Task: estimate the HLE17 result for the (100) surface plane of monoclinic AuAsO<sub>3</sub> (C2/m) (7.3 Å thick layer).
Answer: calculated energy gap 0.47 eV

Task: estimate the DFT (PBEsol) result for orthorhombic Cr<sub>4</sub>AgZnTe<sub>4</sub>Se<sub>4</sub> (Imm2).
Answer: electronic density of states near the Fermi level (within about 0.4 eV) 0.284 states/eV per atom, near-E<sub>F</sub> spin polarization 55.56 %, max. atomic spin moment m<sub>s</sub> 2.926 Bohr magnetons and mixing energy relative to Cr<sub>4</sub>AgZnTe<sub>8</sub> and Cr<sub>4</sub>AgZnSe<sub>8</sub> in the F-43m structure 18.69 meV atom⁻¹

Task: estimate the r2SCAN meta-GGA result for a copper-for-iron substitution (Cu<sub>Fe</sub>) (next to 8 Fe) in tetragonal Fe<sub>9</sub>PtNi<sub>2</sub> (P4/mmm) (1 in every 18 substituted).
Answer: electronic density of states near the Fermi level (within about 0.4 eV) 0.803 states/eV per atom, near-E<sub>F</sub> spin polarization -67.94 % and max. atomic spin moment m<sub>s</sub> 2.991 Bohr magnetons

Task: estimate the r2SCAN meta-GGA result for the (001) surface plane of ζ-Fe2N-type CV<sub>2</sub> (10.0 Å thick layer).
Answer: work function φ 3.28 eV

Task: estimate the vdW-DF-C09 result for neutral antisite cobalt on the ruthenium sublattice (Co<sub>Ru</sub>) (site 1 of 4) in orthorhombic Ru<sub>7</sub>CoAl<sub>8</sub> (Cmmm) (32 atoms per supercell).
Answer: electronic density of states near the Fermi level (within about 0.4 eV) 0.755 states/eV per atom

Q: What does DD-r2SCANH+SOC give for a neutral barium monovacancy (V<sub>Ba</sub>) (4-fold site) in monoclinic BaSn<sub>2</sub>O<sub>3</sub> (C2) (36 atoms per supercell)?
A: The calculated widest band gap in the vicinity of the Fermi level is 2.004 eV.

Task: estimate the DFT (PBEsol) result for a (100)-oriented film of Ir<sub>3</sub>Co (thickness of about 8 Å, with substitution of the outermost Co by Rh).
Answer: electronic density of states near the Fermi level (within about 0.2 eV) 1.518 states/eV per atom, near-E<sub>F</sub> spin polarization -8.98 % and max. atomic spin moment m<sub>s</sub> 1.215 Bohr magnetons

Task: estimate the DFT-LDA result for a 2D slab of CdI2-type hafnium disulfide (2 monolayers).
Answer: electron affinity 5.44 eV

Q: What does AM05 give for Sb substituting for Si in Hf3Si2 (P4/mbm) (1 in 12)?
A: The electronic density of states near the Fermi level (within about 0.4 eV) is 0.651 states/eV per atom.

Q: What does r2SCAN meta-GGA give for a palladium-for-copper substitution (Pd<sub>Cu</sub>) in tetragonal Be<sub>2</sub>CuGaTe<sub>4</sub> (I-42m) (1 in every 4 substituted)?
A: The calculated widest band gap in the vicinity of the Fermi level is 0.758 eV and the calculated gap between the highest occupied and lowest unoccupied levels is 0.000 eV.

Q: What does HSE06 hybrid DFT give for TaIrRhZn (I-4m2)?
A: The bulk modulus B is 258 GPa.

Task: estimate the DFT (PBEsol) result for tetragonal Nb<sub>4</sub>Ni<sub>3</sub>PtSi<sub>8</sub> (I-42m).
Answer: electronic density of states near the Fermi level (within about 0.4 eV) 0.549 states/eV per atom and mixing energy relative to NbNiSi<sub>2</sub> and NbPtSi<sub>2</sub> in the P4/nmm structure -6.147 meV atom⁻¹

Task: estimate the optB88-vdW result for a 2D slab of monoclinic Hf<sub>3</sub>Ta<sub>2</sub>Se<sub>10</sub> (C2/m) (thickness 1 layer).
Answer: electronic density of states near the Fermi level (within about 0.2 eV) 0.354 states/eV per atom

Q: What does BLYP give for the (100) surface plane of tetragonal Sc<sub>3</sub>Pd<sub>2</sub> (P4/mbm) (7.3 Å thick layer)?
A: The work function φ is 2.58 eV.

Task: estimate the r2SCAN+D3(BJ)-ATM result for the (11-20) surface plane of hexagonal Ba<sub>2</sub>Ag<sub>2</sub>AsSb (P-6m2) (9.4 Å thick layer).
Answer: ionization potential 3.58 eV

Q: What does DFT-LDA give for tetragonal WRhNi<sub>6</sub> (I4/mmm)?
A: The electronic density of states near the Fermi level (within about 0.2 eV) is 1.203 states/eV per atom and the max. atomic spin moment m<sub>s</sub> is 0.000 Bohr magnetons.

Q: What does optB86b-vdW give for monoclinic Sb<sub>2</sub>TeSeBr<sub>2</sub> (Pm)?
A: The mixing energy relative to SbTeBr and SbSeBr in the P3m1 structure is 3.922 meV atom⁻¹.

Q: What does HSE06 hybrid DFT give for a neutral molybdenum monovacancy (V<sub>Mo</sub>) (next to 7 Ta and 1 W) in orthorhombic Ta<sub>5</sub>WMo<sub>6</sub> (Immm) (24 atoms per supercell, pure elements as reference) (remark: doubtful: it includes the strain energy of another functional's geometry)?
A: The defect formation enthalpy ΔH<sub>f</sub> is 4.04 eV.

Task: estimate the DFT (PBEsol) result for rhombohedral AcTlSe<sub>2</sub> (R-3m) (remark: doubtful).
Answer: electron effective mass 0.21 mₑ

Q: What does HISS give for orthorhombic Sc<sub>2</sub>PtNiZn<sub>4</sub> (Amm2)?
A: The volume per atom is 16.3 A^3/atom.

Q: What does DFT (PBEsol) give for orthorhombic Li<sub>2</sub>SrAsH (Cmcm)?
A: The bulk modulus B is 40 GPa.

Task: estimate the HISS result for the (11-20) surface of HgZn3S4 (P3m1) (3.9 Å film).
Answer: calculated smallest valence-to-conduction band gap at the same k-point 3.821 eV

Task: estimate the AM05 result for trigonal ScU<sub>3</sub>Co<sub>6</sub>Ge<sub>2</sub> (P3m1).
Answer: volume per atom 13.8 A^3/atom

Task: estimate the r2SCAN meta-GGA result for a (001)-oriented film of HfGe (thickness: approx. 10 Å).
Answer: calculated energy gap 0.00 eV